rev-vdW-DF2 on r²SCAN+rVV10 geometries predicts that the reaction As-Se + H2 → As-H + H-Se of one molecule with one As-Se bond in amorphous As2Se3 (at one 2.67 Å bond picked for a low transition state, with the attacked As bonded to 3 Se, and the leaving Se to 2 As at an angle of 108° to the bond) (remark: the same calculation in r2SCAN+rVV10 missed its lab check on reaction energies; a learned potential made the glass) has a reaction energy (from the free gas and the empty glass, negative if favourable) of 0.81 eV.
r²SCAN+rVV10 predicts that V_O near the interfaces of SiO₂ on polar-terminated GaN (1.1 Å into the amorphous SiO2 from interface 2, the N face, (000-1), of GaN against SiO2, total charge 0, reaction: Si-Si + H2 → Si-H + H-Si) (remark: one path at one site in one model; not checked against measurements) has a forward barrier of 2.45 eV, a reverse barrier of 1.77 eV and a reaction energy (final less initial state) of 0.67 eV.
r2SCAN meta-GGA gives polar orthorhombic (Pca21) ZrO2 with Y on 6.25% of the cation sites and W on 3.12% of the cation sites (stress-free, one quasi-random Zr29Y2WO64 cell) (remark: not checked against measurements) a calculated band gap (counting any defect levels) of 2.99 eV.
HSE06 hybrid DFT gives In incorporated on the Bi sublattice in Aurivillius-phase SBT (space group Cmc2₁, #36) (remark: a further charge may be stable) a highest stable charge of 0.00 e.
DD-PBE0 on HSE06 geometries predicts that C on Si's site next to F on C's site in 4H-SiC (space group P63mc) (4H polytype, charge 0, spin 1/2, on the hexagonal site of Si and the quasi-cubic site of C, about Cs symmetry, nucleus: C with 3 C at 1.57 Å, part of the defect and with the most spin) has an isotropic ¹³C hyperfine coupling a of 94.1 MHz, an axial ¹³C hyperfine coupling b (A∥ = a + 2b) of 61.3 MHz and a net spin on the atom (in its Voronoi cell) of 0.568 electrons.
r2SCAN meta-GGA gives an O atom (bonded to 3 Ga; 2.80 Å from the defect) at an O vacancy holding one H (charge -1; as H on metal; the missing O was bonded to 3 Ga; nearest metals Ga at 1.4 Å, Ga at 1.5 Å, Ga at 2.6 Å, Ga at 2.8 Å and Ga at 3.4 Å) in amorphous Ga₂O₃ (remark: such values missed their lab check; a learned potential made the glass; the structure isn't a minimum in HSE06; metals trap two of the electrons) a quadrupole coupling C_Q of ¹⁷O of 6.75 MHz and a field-gradient asymmetry η of 0.12.
r2SCAN meta-GGA gives Mn_Al at the coincidence-site-lattice interface between Al-terminated θ-CuAl₂(001) and Ta-terminated WC-type TaN(0001) (substituting on the most open Al site, one solute atom per 1.08 nm², matched at 3:15 surface cells, rotated by 15°, TaN strained by 0.1% and -3.7%) (remark: not checked against measurements; an idealized interface, with no sites tried inside the TaN) a segregation energy from a substitutional site in bulk CuAl2 (negative if bound) of -0.15 eV.
r²SCAN+rVV10//rev-vdW-DF2 gives the reaction Ir(acac)(CO)2* + O* → Ir(CO)2* + CH3C(O)2CHC(CH3)O* on Ir(111) precovered with 7.4 O per nm² (1.61 nm² cell, acac: acetylacetonate) (remark: the same calculation in rev-vdW-DF2 missed its lab check on clean surfaces' barriers; the barrier may be far too high, as the path may not begin at the reactant's lowest pose; the barrier may be too low, as DFT didn't follow the whole path; DFT didn't follow the whole path) an activation barrier from the separately adsorbed reactants of 2.81 eV.
ωB97X-D3(BJ) predicts that the gas-phase silylation SiBr4 + SiH2Cl2 → SiHCl2SiBr3 + HBr has an activation entropy at 298 K and 1 bar (from separated reactants, singlet path) of -152.2 J/(mol K) and a zero-point contribution to the activation enthalpy (from separated reactants, singlet path) of -5.1 kJ/mol.
LC-ωPBE-D3(BJ)/SMD//B3LYP-D4 predicts that Si-O bond breaking by HF₂⁻(aq) in SiO₂ modeled as a Si(OH)₃-OSi(OH)₂F cluster (3 additional explicit water molecules, 1 M etchant, associative mechanism) (remark: this method missed its lab check; the change with temperature is unreliable) has a log10 of the Eyring rate per bond in s⁻¹ (80 °C, 1 mol/L of etchant) of 3.4.
HSE06 ΔSCF on r²SCAN+rVV10 geometries predicts that a surface Ti atom (bonded to 5 O and H; 1.7 Å below the adsorbate-free surface's top heavy atom) beside intact adsorbed SiH2Cl2 on surface-hydroxylated anatase TiO₂(001) (4.7 OH_t/nm²) (surface concentration Γ = 0.78 nm⁻²) (remark: its lab check passed, but had no case like this; the real surface's full reconstruction is left out; partly dissociated, with a bond stretched by over 18%; less sure for a transition metal in a compound) has a core-level Ti 2p3/2 binding-energy shift (relative to the substrate's own line) of 0.03 eV.
rev-vdW-DF2 predicts that the reaction Co(EtCp)2* → Co(EtCp)* + (EtCp)* on Si-terminated CoSi2(111) precovered with 4.7 I per nm² (lateral cell area: 1.49 nm²) (remark: DFT didn't follow the whole path) has a Co-C distance in the transition state (breaking bond) of 2.98 Å, a magnitude of the transition state's imaginary frequency (rigid slab) of 59 cm-1, a net Bader charge on the adsorbate in the transition state of -0.32 e and a zero-point correction to the forward barrier of -0.15 eV.
r2SCAN meta-GGA gives an unsaturated bond on a Ga atom bonded to three As atoms, close to the interface of Al₂O₃ on In₀.₅Ga₀.₅As(110) (0.8 Å into the In0.5Ga0.5As from interface 2, the lower (110) face of In0.5Ga0.5As against Al2O3, total charge 0, reaction: Ga-H → bare Ga + H in a nearby bond) (remark: one path at one site in one model; the bonds that change differ from those named; not checked against measurements) a forward barrier of 1.43 eV.
r2SCAN meta-GGA predicts that a Mn interstitial in Ta₅N₆ (space group P6₃/mcm, #193) (remark: a structure wasn't relaxed in its final electronic state) has a Bader charge of Mn of 1.35 e, a magnetic moment of Mn of 4.04 μB, a relaxation volume of 6.0 Å³ and a shortest Mn-N distance of 2.17 Å.
HSE06 on r²SCAN geometries gives a Ga atom (bonded to 4 O; 3.01 Å from the defect) at an O vacancy holding one H (charge -1; as H on metal; the missing O was bonded to 1 In and 2 Ga; nearest metals Ga at 1.6 Å, Ga at 2.0 Å, In at 2.2 Å, Ga at 3.3 Å and Ga at 3.3 Å) in amorphous In-Ga mixed oxide with a molar In-to-Ga ratio of 1:5 (remark: such values missed their lab check; a learned potential made the glass; metals trap two of the electrons, and in HSE06 such forms are almost never as stable as charge +1) a quadrupole coupling C_Q of ⁷¹Ga of 24.6 MHz.
DD-r²SCAN predicts that the complex formed by Sc incorporated on the Zr sublattice and Sc incorporated on the Zr sublattice in monoclinic zirconium oxide (space group P2₁/c, #14) (most stable geometry for each charge state) (remark: not checked against measurements) has a relaxation volume (charge 0) of -0.8 Å³, a slope of the formation energy with tensile biaxial strain in the (001) plane (charge 0) of 4 meV/% and a slope of the formation energy with tensile strain under uniaxial stress along [100] (charge 0) of -22 meV/%.
r²SCAN-D4//ωB97X-D3(BJ) predicts that gaseous CoCp(C2Me2)⁺ (quartet, cation of: (2-butyne)(cyclopentadienyl)cobalt) (remark: the doublet is spin-contaminated, so the true gap may differ much) has an electronic energy of the doublet relative to the quartet of 0.02 eV.
r²SCAN+rVV10//rev-vdW-DF2 gives Cu(cyclo[CCH2CH2CHCHCH2CH2CH])(hfac) adsorbed on Al/Cu-terminated θ-CuAl2(101) (hfac: hexafluoroacetylacetonate) (remark: the same calculation in rev-vdW-DF2 missed its lab check) a formation energy (against Cu(s), CH4(g), H2O(g), HF(g) and H2(g)) of 17.35 eV.
DFT-LDA gives a rutile cell of 16 TiO₂ formula units with 1 Ti replaced with Y and 1 Li inserted interstitially (energetically most favorable arrangement found, stress-free (P1), referred to the ideal rutile cell with a ≤ b) (remark: the same calculation in r2SCAN+rVV10 missed its lab check; the rutile cell can't hold a distortion that may lower it; undoped rutile TiO2 comes out much too soft) a soft-mode frequency along a of 59 cm-1, a soft-mode frequency along b of 59 cm-1, a soft-mode frequency along c of 74 cm-1, a soft-mode share of the ionic permittivity along a of 0.23, a soft-mode share of the ionic permittivity along b of 0.26 and a soft-mode share of the ionic permittivity along c of 0.10.
DFT (PBEsol) predicts that the band of the C-C stretch of CH3 bonded to C (mixed with the wag of CH2 bonded to C and Ru; rock of CH2 bonded to C and Ru; the higher in wavenumber of 2 such; one mode per cell) at the reacting site after the step Ru(dmbd)(CO)3 → Ru(dmbd)(CO)2* + CO* (dmbd = 2,3-dimethylbutadiene) on bare W(110) (1.1 nm² cell) (remark: not checked against measurements; the product may have lower forms) has an infrared intensity (per cell, field normal to the surface) of 0.0 km/mol.
rev-vdW-DF2 predicts that an ordered monolayer of the phosphonic acid C18H39O3P (R-PO(OH)2 → RPO3H* + H*, R = octadecyl, H* on a surface anion) on bare (10-10)-oriented AlN surface (coverage 3.24 molecules nm⁻², 1 per surface cell) (remark: this kind of calculation missed its lab check; such tilts were far too large; protons moved, so the layer isn't quite the equation's product) has a tilt of the tails from the surface normal of 54 degrees.
r2SCAN meta-GGA predicts that the Σ3 (111)[1-10] symmetric tilt CSL boundary in CsCl-type NiAl with Al substituted by Ta (replacing Al at the most open boundary site, coverage of one solute atom per 0.57 nm²) (remark: not checked against measurements) has a segregation energy from a substitutional site in bulk NiAl (negative if bound) of -0.72 eV.
PBEsol ΔSCF on r²SCAN+rVV10 geometries gives a C atom (in C2H6Al; bonded to 3 H and Al; one of 2 alike) of reacted AlMe3 (split into C2H6AlCl (with Cl from the slab, on Cl) and CH3 (on Si)) on Si0.5Ge0.5(100)-(2×1), with one Cl on each dimer atom (coverage 0.82 per nm²) (remark: its lab check passed, but had no case like this; one random arrangement of the alloy; other products may be lower) a core-level C 1s binding energy (from the vacuum level of the adsorbate-free surface, calibrated to one measured line) of 288.53 eV.
RPBE gives HBr adsorbed on bare Nb(110) (coverage 0.81 per nm², intact) (remark: the same calculation in r2SCAN+rVV10 missed its lab check; at best metastable, as a reacted form is lower in r2SCAN+rVV10) an adsorption energy (negative if bound) of -0.01 eV.
r2SCAN meta-GGA predicts that C on Si's site near the interface of nitrided SiO2 on the polar faces of 4H-SiC (3.2 Å into the 4H-SiC from interface 1, the Si face, (0001), of 4H-SiC against nitrided SiO2, at a site bonded to 4 C) (remark: one site in one model; shallow levels aren't counted) has a stable charge with the Fermi level at the VBM of 4H-SiC of 1 e and a stable charge with the Fermi level at the CBM of 4H-SiC of -1 e.
rev-vdW-DF2 predicts that the band of the rock of GeH3 bonded to Si (mixed with the motion of the slab's own bonds; 2 modes per cell) at the reacting site after the step Ge2H6(g) → GeH3* + GeH3* (at the two atoms of one dimer (bare Si and bare Sn)) on Si(001)-2×1 with all other surface sites capped by H (A_cell = 2.4 nm²) (remark: the product may have lower forms) has a harmonic wavenumber (intensity-weighted mean) of 455 cm-1.
r²SCAN ΔSCF on r²SCAN+rVV10 geometries gives an N atom (in C6H18HfN3; bonded to 2 C and Hf, and to Pt of the surface) of the adsorbed product of the step Hf(NMe2)4 → Hf(NMe2)3* + NMe2* on bare Pt(111) (coverage 0.94 per nm²) (remark: not checked against measurements; the program warned about the relaxation's electronic state; the product may have lower forms) a core-level N 1s binding-energy shift (relative to N bonded to 2 C and Hf in gaseous Hf(NMe2)4, after adding the adsorbate-free surface's work function) of 1.14 eV, an initial-state part of the N 1s shift (relative to N bonded to 2 C and Hf in gaseous Hf(NMe2)4, after adding the adsorbate-free surface's work function) of 3.77 eV and a final-state (screening) part of the N 1s shift (relative to N bonded to 2 C and Hf in gaseous Hf(NMe2)4, after adding the adsorbate-free surface's work function) of -2.63 eV.
PBE0-D3(BJ)/SMD//B3LYP-D4 gives the aqueous cleavage of the Si-N bond of Si(NH2)3-NH2 (a cluster model of silicon nitride) by HF2⁻ (4 further explicit waters, etchant at 1 mol/L, associative path) (remark: this method missed its lab check) a Gibbs energy of the reactant complex relative to the separated reactants (25 °C) of 0.4 kJ/mol, a Gibbs energy of the first transition state relative to the separated reactants (Si-F forms, 25 °C) of 31.4 kJ/mol, a Gibbs energy of the intermediate relative to the separated reactants (adduct, 25 °C) of -28.9 kJ/mol, a Gibbs energy of the second transition state relative to the separated reactants (Si-N breaks, 25 °C) of -1.5 kJ/mol and a Gibbs energy of the product complex relative to the separated reactants (25 °C) of -72.9 kJ/mol.
r²SCAN on HSE06 geometries gives Ba on Hf's site next to Ti on Hf's site in monoclinic HfO2 (space group P21/c) (charge -3, spin 1/2, about C1 symmetry, nucleus: Ba with 8 O at 2.39 to 3.37 Å, part of the defect, 3.64 Å from the atom with the most spin) a quadrupole coupling eQVzz/h of ¹³⁷Ba of 102 MHz and a net spin on the atom (in its Voronoi cell) of 0.000 electrons.
RPBE gives diffusion of the In(Au)-V(Au) complex in gold (Au) (space group Fm-3m, #225) (path: the lowest for long-range travel) (remark: a rival form or path lies close; the same calculation in PBEsol missed its lab check) a migration volume (positive if pressure raises the barrier) of 3.3 Å³, a slope of the migration barrier with tensile biaxial strain in the (111) plane (minimum over orientations) of -15 meV/%, a slope of the migration barrier with tensile biaxial strain in the (111) plane (maximum over orientations) of -14 meV/%, a slope of the migration barrier with tensile strain under uniaxial stress along [100] (minimum over orientations) of -40 meV/% and a slope of the migration barrier with tensile strain under uniaxial stress along [100] (maximum over orientations) of 19 meV/%.
r²SCAN-D4//ωB97X-D3(BJ) predicts that the gas-phase insertion Ni(tmeda)Cl2 + SiF2 → Ni(SiClF2)(tmeda)Cl (tmeda: tetramethylethylenediamine) (remark: the same calculation in ωB97M-V missed its lab check on transition metals' reaction enthalpies) has a reaction enthalpy at 298 K of -178.4 kJ/mol.
HISS gives a vacancy of Zr in ZrSiO4 (space group I41/amd) (net spin 0 μB at charge -2 and 1 μB at charge -3) (remark: a lower electronic state was found; one charge is never the lowest (negative U); the carrier changes its orbital on the way; one vibration describes it poorly; such barriers missed their lab check, and real ones can be far lower) a Marcus capture barrier (electron capture at charge -2) of 0.00 eV, a classical capture barrier from the configuration-coordinate curves (hole capture at charge -3) of 0.38 eV and a Marcus capture barrier (hole capture at charge -3) of 0.14 eV.